DFT results

According to DFT (PBEsol), BeZn4S5 (R3m) has a mean electron mass of 0.20 m_e.
At the HSE06+D3(BJ) level, 1T-TaS2 (P-3m1) (+2% uniaxial strain along [11-20], other dimensions held) shows a density of states within about 0.2 eV of the Fermi level of 0.413 states/eV per atom and a mean Fermi velocity of 6.718 10⁵ m/s.
According to DFT-LDA, Mn2Au5 (C2/m) (moments aligned ferromagnetically) has a density of states within about 0.4 eV of the Fermi level of 0.454 states/eV per atom, a spin polarisation near the Fermi level of -32.57 % and a largest spin moment on one atom of 3.692 μB.
At the DFT (r2SCAN) level, KLiNb2O6 (Amm2) shows a mean electron mass of 0.58 m_e.
According to vdW-DF-cx, Tl2PdF3Br (Amm2) has a mean electron mass of 0.91 m_e.
According to DFT (PBEsol), D019 MoCo3 (P63/mmc) (+0.5% biaxial strain in the (0001) plane) has a net moment of 0.19 μB/atom.
According to CAM-B3LYP, KBaSb (F-43m) has a calculated band gap of 4.16 eV.
According to DFT (r2SCAN), Ba6InAu (I4/mmm) has a density of 4.672 g/cm³, a mean distance to the nearest neighbour of 3.723 Å, a lattice constant a of 5.993 Å, a lattice constant c of 22.48 Å and a mean distance from the In site to its 8 nearest neighbours of 3.544 Å.
According to DFT-LDA, C4H6N4O3S2 (P-1) has a calculated band gap of 3.21 eV.
According to DFT (PBEsol), Sr3Ru2O7 (I4/mmm) (ε_biax = -0.8% in the (001) plane) (remark: doubtful) has an energy relative to the unstrained cell of -0.687 meV/atom and a mean in-plane stress, positive in tension of 1.093 GPa.
According to DFT (r2SCAN), Hf4MoSi3 (I4/mcm) (+1.6% biaxial strain in (110), no Poisson relaxation) (remark: doubtful) has an energy relative to the unstrained cell of 10.70 meV/atom.
At the DFT (r2SCAN) level, Ba3HfZr2Sb6 (C2/m) shows a volume of 32.6 Å³/atom.